Calculated properties

| Crystal | Space group | Functional | Remark | Result |
|---|---|---|---|---|
| GaAs(110) grown on ScPdSb(110) | - | r2SCAN+rVV10 | - | ideal work of separation 1.20 J m⁻²; shortest interatomic distance across the interface 2.51 Å; interfacial dipole 0.342 eV |
| Ba$_{0.5}$Pb$_{0.5}$Hf$_{0.5}$Ti$_{0.5}$O$_3$/BaHf$_{0.5}$Sn$_{0.5}$O$_3$, (001) orientation, at the in-plane lattice constant of Ba$_{0.5}$Pb$_{0.5}$Hf$_{0.5}$Ti$_{0.5}$O$_3$ | - | a dielectric-dependent hybrid + SOC | this method failed a lab check: barrier for electrons | conduction band offset E$_c$(BaHf$_{0.5}$Sn$_{0.5}$O$_3$) − E$_c$(Ba$_{0.5}$Pb$_{0.5}$Hf$_{0.5}$Ti$_{0.5}$O$_3$) 2.31 eV |
| Cmcm NiB(010) on P63mc MoN(10-10) | - | r2SCAN+rVV10 | - | ideal work of separation 3.06 J m⁻²; shortest interatomic distance across the interface 1.88 Å; contact potential V$_c$ 0.791 eV |
| fcc Al(111) on a rhombohedral BaSnF6(11-20) substrate | - | r2SCAN+rVV10 with HSE06 band edges | this method failed a lab check: a barrier's change between two metals on one substrate | electron injection barrier 0.340 eV; hole injection barrier 7.41 eV |
| TiN(001) on MoN-ended MoN(11−20) (δ-MoN structure) | - | r2SCAN+rVV10 | - | interfacial spacing d 2.00 Å |
| PtTeS on PtTeSe | - | HSE06 with r2SCAN's spin-orbit shift | - | calculated bandgap of PtTeSe 1.13 eV; calculated bandgap of PtTeS 1.23 eV |
| Ti(0001) grown on BPO$_4$(100) | - | r2SCAN+rVV10 | this method failed a lab check: work of separation | ideal work of separation 1.67 J m⁻² |
| Re(10-10) grown on BeAl$_2$O$_4$(100) | - | r2SCAN+rVV10 | - | shortest interatomic distance across the interface 2.17 Å; interfacial dipole 1.08 eV |
| In$_{0.1875}$Al$_{0.5}$Ga$_{0.3125}$N/In$_{0.125}$Ga$_{0.875}$N, (0001) orientation, at the in-plane lattice constant of ZnO | - | HSE06 + SOC | - | conduction band offset E$_c$(In$_{0.125}$Ga$_{0.875}$N) − E$_c$(In$_{0.1875}$Al$_{0.5}$Ga$_{0.3125}$N) -0.357 eV; calculated bandgap of In$_{0.1875}$Al$_{0.5}$Ga$_{0.3125}$N 3.33 eV; calculated bandgap of In$_{0.125}$Ga$_{0.875}$N 2.69 eV |
| NbOsTe$_4$ homobilayer | - | r2SCAN+rVV10 | this method failed a lab check: work of separation | W$_{sep}$ 0.382 J m⁻² |
| Na$_2$O(111) grown on Ge(111) | - | r2SCAN+rVV10 | - | ideal work of separation 0.631 J m⁻²; shortest interatomic distance across the interface 3.01 Å; interfacial dipole -2.64 eV |
| Si(100) on a SiS$_2$(110) substrate | - | r2SCAN+rVV10 with HSE06 band edges | - | valence band offset E$_v$(Si) − E$_v$(SiS$_2$) 1.75 eV; conduction band offset E$_c$(Si) − E$_c$(SiS$_2$) -1.01 eV |
| Zr(0001) grown on AlAs(110) | - | r2SCAN+rVV10 | - | shortest interatomic distance across the interface 2.63 Å; interfacial dipole -0.0393 eV |
| Cu(110) on GaO$_2$H(100) | - | r2SCAN+rVV10 with HSE06 band edges | this method failed a lab check: a barrier's change between two metals on one substrate | electron injection barrier 0.738 eV; hole injection barrier 4.79 eV |
| InP(110) on a ZrS$_3$(001) substrate | - | r2SCAN+rVV10 with HSE06 band edges | - | valence band offset E$_v$(InP) − E$_v$(ZrS$_3$) 1.12 eV; conduction band offset E$_c$(InP) − E$_c$(ZrS$_3$) 0.533 eV |
| rock-salt ScC | Fm-3m | r2SCAN meta-GGA | - | magnetic moment per atom 0.00 Bohr magnetons per atom |
| Fe contact to CdS(10-10) | - | r2SCAN with HSE06 band edges | this method failed a lab check: a barrier's change between two contacts on one III–V crystal; this method failed a lab check: a barrier's change between two nitrides or other such compounds on Si or Ge | electron injection barrier 0.0640 eV; hole injection barrier 2.10 eV |
| P63mc CdBr2(0001) [4H polytype] on F-43m GaAs(111)B | - | r2SCAN+rVV10 | - | ideal work of separation 0.219 J m⁻²; shortest interatomic distance across the interface 2.72 Å; interfacial dipole -0.719 eV |
| CaI2 on MoSSe | - | r2SCAN+rVV10 with HSE06 band edges | - | conduction band offset E$_c$(CaI$_2$) − E$_c$(MoSSe) 1.20 eV |
| Ag(111) grown on InSbS$_3$(001) | - | r2SCAN+rVV10 | this method failed a lab check: work of separation | ideal work of separation 0.594 J m⁻² |
| Al$_{0.1875}$Ga$_{0.8125}$N/Al$_{0.4375}$Ga$_{0.5625}$N, (0001) orientation, at the in-plane lattice constant of Al$_{0.1875}$Ga$_{0.8125}$N | - | HSE06 + SOC | this method failed a lab check: barrier for holes | valence band offset E$_v$(Al$_{0.1875}$Ga$_{0.8125}$N) − E$_v$(Al$_{0.4375}$Ga$_{0.5625}$N) 0.188 eV |
| PdSe$_2$ monolayer/Cr(100) | - | r2SCAN+rVV10 with HSE06 band edges | the sheet didn't stay whole; this method failed a lab check: a barrier's change between two contacts, against spectra | electron injection barrier 1.39 eV; hole injection barrier 0.851 eV |
| I-42d AgAlSe2(103) on P63/mmc K3As(10-10) | - | r2SCAN+rVV10 | - | ideal work of separation 0.964 J m⁻²; shortest interatomic distance across the interface 2.53 Å; interfacial dipole 3.14 eV |
| Ca$_4$Sb$_2$O(001) on a Si(100) substrate, lattice match 2 | - | r2SCAN+rVV10 with HSE06 band edges | - | valence band offset E$_v$(Ca$_4$Sb$_2$O) − E$_v$(Si) -0.492 eV; conduction band offset E$_c$(Ca$_4$Sb$_2$O) − E$_c$(Si) -0.244 eV |